DFT results

[r2SCAN] Ti3CN2 in P4/nmm, (100) surface, 4.5 Å film: work function φ = 3.46 eV
[PBEsol] AuCrTe2 in R-3m, (11-20) surface, 3.9 Å film: work function φ = 4.99 eV
[r2SCAN] monoclinic MgMnBi₂S₄Br₂ in No. 12 (remark: not the ground state): largest single-site spin moment (m_max) = 4.474 μ_B
[r2SCAN] RuMn3S6 in R-3, Zn substituting for Mn (site 1 of 2), 1 in 9 (remark: not the ground state): substitutional energy = 0.92 eV
[r2SCAN] monoclinic Zn₂Ti₃O₈ in No. 12, neutral Li at an interstitial site, simulation box of 26 atoms: largest single-site spin moment (m_max) = 0.177 μ_B
[PBEsol] orthorhombic AgCu₅(010) slab in No. 65, 21.9 Å thin film: surface energy per unit area = 1.86 J m⁻²
[r2SCAN] tetragonal Rb₂PdH₂(001) slab in No. 139, 12.7 Å thin film: film thickness measured between the outermost atomic centers = 9.862 Å, min. internuclear distance = 1.690 Å
[HSE06] tetragonal Sc₄FeCo₃ in No. 139, Ga dopant on a Co site (site 1 of 2), 1 out of 12: substitutional energy = -0.61 eV
[LDA] NiAs-type MgTe in P63/mmc, (11-20) surface, 8.4 Å film: ionization potential (IP) = 5.97 eV
[BEEF-vdW] orthorhombic Nb₆WMo₅(001) slab in No. 71, 6.8 Å thin film: density of states within about 0.2 eV of the Fermi energy = 1.236 states/eV per atom
[r2SCAN] tetragonal TiMoCu in No. 129: unit-cell parameter a = 3.136 Å, lattice parameter c = 8.829 Å
[PBEsol] monoclinic KAl₂NbO₆(001) slab in No. 15, 8.5 Å thin film: ionization potential (IP) = 6.01 eV